1. cubic aluminium arsenide (AlAs) in F-43m, cubic, CTB on (111), rotational twin, 3% compressive strain normal to the plane, including the work against the corresponding constant stress, periodic images 35 Å apart: HSE06 on r2SCAN geometries (remark: not checked against measurements) calculated reference band gap, defect-free bulk 1.830 eV
2. AlP in F-43m, twin lamella three spacings thick on (111), both faces together, repeated every 57 Å: TASK on r2SCAN geometries (remark: not checked against measurements) calculated reference band gap, defect-free bulk 2.480 eV
3. AlN in P63mc, I1 stacking fault on (0001), under 2% compressive biaxial strain in the plane, repeated every 48 Å: TASK on r2SCAN geometries (remark: not checked against measurements) calculated reference band gap, defect-free bulk 6.275 eV
4. CdS in F-43m, shifted antiphase boundary on (110), after sliding sideways from the ideal structure, repeated every 30 Å: HSE06 on r2SCAN geometries (remark: not checked against measurements) calculated reference band gap, defect-free bulk 2.108 eV
5. hexagonal boron nitride (BN) in P6_3mc, hexagonal, (0001) I3 (T2) stacking fault, periodic images 50 Å apart: HSE06 on r2SCAN geometries calculated reference band gap, defect-free bulk 6.521 eV
6. Si in Fd-3m, intrinsic stacking fault on (111), under 3% compressive strain along the plane's normal, counting the work against that constant stress, repeated every 52 Å: HSE06 on r2SCAN geometries (remark: not checked against measurements) calculated reference band gap, defect-free bulk 0.846 eV
7. hexagonal beryllium monoxide (BeO) in P6_3mc, hexagonal, inversion boundary (IDB* model) with (10-10) boundary plane, 2% in-plane biaxial tension (strain), periodic images 30 Å apart: HSE06 on r2SCAN geometries (remark: not checked against measurements) calculated reference band gap, defect-free bulk 9.136 eV
8. hexagonal zinc monoxide (ZnO) in P6_3mc, hexagonal, (0001) intrinsic stacking fault with ...ABABCBCB... stacking, 2% in-plane biaxial tension (strain), periodic images 48 Å apart: r2SCAN (remark: not checked against measurements) calculated reference band gap, defect-free bulk 1.273 eV
9. SiC in P63mc, single Shockley stacking fault (3,1) on (0001), 4H polytype, Zhdanov numbers counted towards the Si face, under 2% compressive biaxial strain in the plane, repeated every 51 Å: TASK on r2SCAN geometries (remark: not checked against measurements) calculated reference band gap, defect-free bulk 2.781 eV
10. cubic aluminium antimonide (AlSb) in F-43m, cubic, CTB on (111), twinned by rotation, not reflection, both in-plane axes shortened by 2%, boundary recurring every 36 Å: HSE06 on r2SCAN geometries (remark: not checked against measurements) calculated reference band gap, defect-free bulk 1.582 eV
11. GaP in F-43m, twin lamella three spacings thick on (111), both faces together, repeated every 57 Å: HSE06 on r2SCAN geometries (remark: not checked against measurements) calculated reference band gap, defect-free bulk 2.258 eV
12. InP in F-43m, antiphase boundary on (110), after sliding sideways from the ideal structure, under 2% compressive biaxial strain in the plane, repeated every 30 Å: r2SCAN (remark: not checked against measurements) calculated reference band gap, defect-free bulk 1.060 eV